First-principles data

## AlH2(C5H5)* → AlH2* + C5H5* over Al/Rh-terminated RhAl(110)
harmonic transition-state theory on RPBE//rev-vdW-DF2 results
remark: an adsorbate's ring lies on the surface, and has nearly left its metal
log10(k_f/s⁻¹) at 200 °C: 11.0
log10(k_f/s⁻¹) at 300 °C: 11.5
log10(k_f/s⁻¹) at 400 °C: 11.9

## hexagonal La2O3, Si–Si defect pair (Si_{La}–Si_{La}), charge 0, C1 but nearly Cs symmetry, local vibrational mode: the 4th highest of 6
r²SCAN results
mode kinetic energy fraction on O at 1.67 Å from the defect's Si: 0.40
mode kinetic energy fraction on O at 1.66 Å from the defect's Si: 0.31
E_kin(atom)/E_kin(mode) for the defect Si closer to its nearest O: 0.17
mode kinetic energy fraction on O at 1.64 Å from the defect's Si: 0.09

## hydroxylated monoclinic HfO2(-111), with 2.3 terminal OH, 2.3 bridging OH and 2.3 H2O per nm², reaction O-H* + GaMe3 → O-GaMe2* + CH4 (first ligand exchange), 1.31 nm² cell
r2SCAN+rVV10 results
remark: this method missed its lab check on barriers; other bonds change too
activation barrier from the adsorbed state: 0.72 eV
overall activation energy, largest rise from any state to a later one, with desorption included: 0.72 eV

## wurtzite GaN (P63mc), Be on Ga's site next to Si on Ga's site, charge 0, Cs symmetry, local vibrational mode: the 2nd highest of 9, mainly a stretch of N-Si
PBEsol at r2SCAN's lattice results
remark: may lie within the host's longitudinal optical band
wave number within the harmonic approximation: 750 1/cm

## c-Si, Zn–Ni defect pair (Zn_{Si}–Ni_{i}), charge-state-specific ground-state geometry
r²SCAN results
remark: the spin is unsure
(0/-1) acceptor level above the valence band: 0.38 eV
pressure coefficient of the (0/-1) charge transition level with respect to the valence band edge: 18 meV/GPa
pressure coefficient of E_C − ε(0/-1): -36 meV/GPa

## Co(CH2CHCH2)(CO)3(ads) → Co(CH2CHCH2)(CO)2(ads) + CO(ads) on CoSi2(111) (Si termination, H precoverage 8.1 nm⁻²), simulation cell of 1.49 nm² in the surface plane
harmonic transition-state theory on rev-vdW-DF2 results
remark: this method missed its lab check on clean surfaces' barriers; the layer has a lower arrangement that the search missed; may be too fast, as any rise to the separated fragments isn't counted
log10(k_f/s⁻¹) at 200 °C: 10.8
log10(k_f/s⁻¹) at 300 °C: 11.1
log10(k_f/s⁻¹) at 400 °C: 11.4

## cubic GaP, N–vacancy defect pair (N_{P}–V_{Ga}), charge -2, spin 1/2, about C1 symmetry, nucleus: P with 3 Ga at 2.34 to 2.37 Å, with the most spin
DD-PBE0 on HSE06 geometries results
site spin magnetisation (Voronoi-cell integration): 0.364 electrons

## amorphous In-Ga-Zn oxide (In:Ga:Zn = 1:3:2), hydroxyl's O at an O vacancy holding two H (charge +2)
r2SCAN ΔSCF results
remark: a learned potential made the glass; some sites include a lasting rearrangement of the glass
1-sigma scatter of the oxygen 1s core-electron binding energy shift (ΔCEBE) across 8 sites: 0.56 eV

## HfZrO4 (Pc), La on Hf's site next to Ta on Hf's site, polar orthorhombic phase, Hf and Zr in alternate (001) planes, charge +1, spin 1/2, about C1 symmetry, nucleus: O with 1 O at 2.08 Å, 1 Hf at 2.10 Å, 1 Zr at 2.10 Å and 1 La at 2.32 Å, with the most spin
r2SCAN on HSE06 geometries results
remark: a lower, rearranged state exists; in a test radical the isotropic part was over 25% off the all-electron value
¹⁷O hyperfine coupling (A_xx + A_yy + A_zz)/3: -81.9 MHz
¹⁷O anisotropic HFCC A_aniso (A∥ = A_iso + 2A_aniso): -80.4 MHz

## alpha-Al2O3 (R-3c, no. 167), Mg–Mg defect pair (Mg_{Al}–Mg_{Al}), charge +1, spin 3/2, about C1 symmetry, nucleus: O with 2 Al at 1.83 to 1.97 Å and 2 Mg at 1.99 to 2.28 Å, with the most spin, mean of 2 alike
DD-PBE0 on HSE06 geometries results
remark: the ground state is unsure
¹⁷O hyperfine coupling (A_xx + A_yy + A_zz)/3: -16.3 MHz
¹⁷O anisotropic HFCC A_aniso (A∥ = A_iso + 2A_aniso): -39.0 MHz
¹⁷O quadrupole coupling constant: -13.6 MHz
site spin magnetisation (Voronoi-cell integration): 0.755 electrons

## In-Ga-O in the amorphous phase (In:Ga at. ratio 1:1), Ga atom (bonded to 4 O at 1.81 to 1.90 Å), pristine structure from quench run 5
HSE06 on r2SCAN geometries results
remark: such values missed their lab check; a learned potential made the glass; the sign means little, as η is near 1
⁷¹Ga QCC (C_Q): -13.8 MHz

## product complex of the gas-phase silylation WH2Cp2 + Si2Cl6 → WH(SiCl3)Cp2 + SiHCl3, spin multiplicity 1
ωB97M-V//ωB97X-D3(BJ) results
remark: not checked against measurements
enthalpy change from the free reactants at 298 K: -118.3 kJ mol⁻¹

## a-In2O3, O atom (bonded to 4 In; 3.61 Å from the defect) at interstitial H (charge +1; as a hydroxyl; nearest metals In at 2.4 Å, In at 2.4 Å, In at 2.5 Å, In at 2.7 Å and In at 3.5 Å)
r²SCAN results
remark: not checked against measurements; a learned potential made the glass; the structure isn't a minimum in HSE06; without the cell's charged background, about 0.2 eV higher per unit of positive charge; with the core hole its sign may differ
initial-state O 1s core-level binding energy shift relative to the O average in the defect-free film: 0.14 eV
initial-state O 1s core-level shift (CLS) from the same atom's binding energy in the pristine structure: 0.17 eV

## amorphous In-Ga-Zn oxide (In:Ga:Zn = 2:3:1), Ga atom (with a share of the trapped electrons; neighbours O at 1.87, 1.87 and 1.88 Å; nearest metal In at 2.66 Å; 1.64 Å from the defect) at an O vacancy (charge 0; the missing O was bonded to 2 In and 2 Ga; nearest metals Ga at 1.6 Å, In at 1.8 Å, In at 2.5 Å, Ga at 2.8 Å and Zn at 2.9 Å)
r²SCAN results
remark: a learned potential made the glass
additional s electron count in the atom's sphere compared with its defect-free value: 0.14

## clean InAs(110), reaction CBr4(g) → CBr3* + Br* (dissociative adsorption; CBr3 goes to the In atom and Br to the As atom) at two bonded surface atoms (bare In and bare As), 1.57 nm² cell
transition-state theory on RPBE//r2SCAN+rVV10 results
remark: r2SCAN+rVV10 missed its lab check on barriers; other bonds change too; the saddle may be that of another motion
lg(r/s⁻¹) per free surface site, gas → TS, 1 Torr, 400 °C: -3.7
lg(r/s⁻¹) per free surface site, gas → TS, 1 Torr, 550 °C: -2.6
lg(r/s⁻¹) per free surface site, gas → TS, 1 Torr, 700 °C: -1.8

## amorphous InGaZnO4 of low density (5.24 g/cm³), O atom (bonded to 2 Ga and 1 Zn; 2.50 Å from the defect) at an O vacancy with one H 3.1 Å away (charge -1; as H on metal; the missing O was bonded to 1 In, 2 Ga and 1 Zn; the metals nearest to the vacant site are Zn at 1.6 Å, In at 2.0 Å, Ga at 2.3 Å, In at 3.2 Å and Ga at 3.4 Å)
HSE06 on r2SCAN geometries results
remark: such values missed their lab check; a learned potential made the glass; it may ionize in a larger cell; metals trap two of the electrons, and in HSE06 such forms are almost never as stable as charge +1
¹⁷O quadrupolar coupling constant C_Q: 6.15 MHz